Computed values

When Bi at the Zn position in MgZnSe2 (P-4m2) (ordered phase of the alloy) is calculated with HSE06 (remark: this charge state isn't settled), the distance from the Bi atom to its nearest neighbour, Se (charge +2) is 2.72 Å and the displacement of the Bi atom from the lattice site (charge +2) is 0.02 Å.
When a free-standing 0.5 nm thick (0001) film of Cu2Al3 (P-3m1) (5-atomic-layer slab, both surfaces Al-terminated, unrelaxed spacing of 0.95 Å to the subsurface Cu layer, T = 300 K, transport along [11-20]) is calculated with PBEsol on rescaled r2SCAN geometries (remark: not checked against measurements), the ballistic conductance per width is 7.25 G₀/nm, the ballistic conductance per cross-sectional area is 1.13 ×10¹⁵ S/m², the ratio to the bulk's ballistic conductance per area is 1.94 and the ratio to the bulk's conductivity (at the same constant relaxation time) is 1.96.
We ran r2SCAN+rVV10 on the band of the rock of CH3 bonded to N (the 2nd highest in wavenumber of 3 such; 4 modes per cell) at the reacting site after the step Hf(NMe2)4 → Hf(NMe2)3* + NMe2* on clean Al(111) (1.1 nm² per periodic cell) (remark: not checked against measurements; the product may have lower forms) and found that its infrared intensity (per cell, field normal to the surface) is 6.2 km/mol.
When Al substituting for W at the coincidence interface of tetragonal WSi2(110) with Ta-terminated WC-type TaN(0001) (one solute atom per 0.71 nm², matched at 4:9 surface cells, rotated by 0.2°, TaN strained by 3.1% and 2.3%) is calculated with r2SCAN (remark: this method missed its lab check; an idealized interface, with no sites tried inside the TaN; the host has moments that may be an artifact; the conductor would break within itself first), the Rice-Wang change in the work of separation per solute atom (negative if embrittling) (solute on the WSi2 fracture surface) is -1.24 eV and the change in the work of separation per area (solute on the WSi2 fracture surface) is -0.28 J/m².
We ran ωB97M-V/SMD//B3LYP-D4 on the third intermediate in the aqueous cleavage of the Si-O bond of SiF3-OHf(OH)3 (a cluster model of a silicate of Hf) by water (helped by H3PO4) (3 further explicit waters, etchant at 1 mol/L, associative path; at this point: adduct) and found that its Si-O Wiberg bond order (bond to the leaving group) is 0.49, its intrinsic atomic orbital charge on the central Si is 1.95 e and its intrinsic atomic orbital charge on the leaving O is -0.83 e.
When an ordered monolayer of the carboxylic acid C12H24O2 (R-COOH → RCOO* + ½ H2, R = undecyl) on clean Ni(111) (packing density 4.81 molecules/nm², 1 per supercell) is calculated with rev-vdW-DF2 (remark: this kind of calculation missed its lab check), the monolayer thickness (from the uncoated surface's top atom to the molecules', not counting H) is 14.5 Å.
We ran HSE06 on interstitial C near the interface of SiO2 on 4H-SiC(1-100) (0.6 Å into the amorphous SiO2 from interface 2, bonded to 1 O + 1 Si at charge +2, bonded to 3 Si at charge -2) (remark: one site in one model; includes a wider rearrangement of the stack; its rebonding leaves an atom further out short of a bond; the defect moves or rebonds away from this site; this method missed its lab check) and found that its effective correlation energy U (charge -1) is 0.68 eV.
We ran ωB97M-V//ωB97X-D3(BJ) on the gas-phase fragmentation reaction [Cr(CO)5(PH3)]⁺ → [CO]⁺ + Cr(CO)4(PH3) (remark: not checked against measurements; far from the other functionals; the double hybrid and the other functionals disagree) and found that its dissociation energy at 0 K is 8.63 eV.